First-principles data

According to rev-vdW-DF2, NH-precovered Mo(110) (7.1 NH per nm²) with adsorbed N2H4 (slab area 1.12 × 10⁻¹⁴ cm² per cell) (remark: the layer has a lower arrangement that the search missed; the search may have missed a lower arrangement of the layer) has a closest N(ads)–Mo(surf) contact of 2.30 Å, a d_N–H of the adsorbed species of 1.03 Å and a N–N bond length in the adsorbate of 1.46 Å.